Rh(111) on TiN(001) (rock salt structure) by r²SCAN+rVV10 → work of separation 3.06 J/m², work of adhesion (at most twice the metal's surface energy) 3.06 J/m², contact angle 81.6 degrees, spacing 2.18 Å
Re (0001) in contact with rock salt-type ZrC (001) by r²SCAN+rVV10 → work of separation 3.46 J/m², work of adhesion (at most twice the metal's surface energy) 3.46 J/m², contact angle 85.4 degrees, spacing 2.17 Å
P42/mnm IrO2(110) on P42/mnm RuO2(110) by r²SCAN+rVV10 → work of separation 3.81 J/m², shortest distance across 1.93 Å, contact potential 0.545 eV
hexagonal BaAg$_5$ (0001) on a tetragonal AgYTe$_2$ (001) substrate by r²SCAN+rVV10 (remark: this method failed a lab check: work of separation) → work of separation 0.922 J/m²
cubic CaS (100) on a tetragonal LaOF (100) substrate, fit 3 by r²SCAN+rVV10 → work of separation 1.07 J/m², shortest distance across 2.43 Å, interface dipole 1.70 eV
orthorhombic YAlO$_3$ (100) on a cubic C (100) substrate by r²SCAN+rVV10 → work of separation 2.17 J/m², shortest distance across 1.42 Å, interface dipole -1.29 eV
cubic Ta (110) on a hexagonal MoP (0001) substrate, fit 2 by r²SCAN+rVV10 → work of separation 5.45 J/m², shortest distance across 2.55 Å, contact potential 0.722 eV
R-3 CaSnF6(01-12) on R-3 CaPdF6(01-12) by r²SCAN+rVV10 → work of separation 0.955 J/m², shortest distance across 2.24 Å, interface dipole 0.0910 eV